Calculated properties

GGA-PBEsol predicts that Li2MgSiO4 in I-42m has a density ρ of 2.68 g/cc. GGA-PBE predicts that YHSe in P-62m has a density ρ of 5.23 g/cc, an energy above the convex hull of competing phases of 178 meV atom⁻¹ and a crystal binding energy relative to isolated atoms of 4.30 eV per atom. GGA-PBE predicts that B2 ZrCo in Pm-3m has a density ρ of 7.64 g/cc, an energy above the convex hull of competing phases of 35 meV atom⁻¹, a crystal binding energy relative to isolated atoms of 5.91 eV per atom and a DOS(EF) of 0.72 per eV per atom. Experiment gives it a density of 7.7 g/cm³. r²SCAN gives BaPdAs2 in Cmcm a density ρ of 6.92 g/cc, an energy above the convex hull of competing phases of -23 meV atom⁻¹, a crystal binding energy relative to isolated atoms of 3.89 eV per atom and a DOS(EF) of 0.30 per eV per atom. r²SCAN gives Pd2OCl2 in I41/amd a density ρ of 4.97 g/cc, an energy above the convex hull of competing phases of 26 meV atom⁻¹ and a crystal binding energy relative to isolated atoms of 3.34 eV per atom. r²SCAN gives Sr2Pt11Au6 in R-3m a density ρ of 16.60 g/cc, an energy above the convex hull of competing phases of 64 meV atom⁻¹, a crystal binding energy relative to isolated atoms of 4.87 eV per atom and a DOS(EF) of 0.58 per eV per atom. r2SCAN+U+rVV10 predicts that SrMn2O4 in P-1 has a density ρ of 4.70 g/cc and an energy above the convex hull of competing phases of 28 meV atom⁻¹. GGA-PBE gives 1:2 ordered perovskite Ba3MgTa2O9 a density ρ of 7.45 g/cc, an energy above the convex hull of competing phases of -52 meV atom⁻¹ and a crystal binding energy relative to isolated atoms of 6.45 eV per atom. Experimentally, it has a density of 7.637 g/cm³ (perovskite, theoretical density from lattice constants).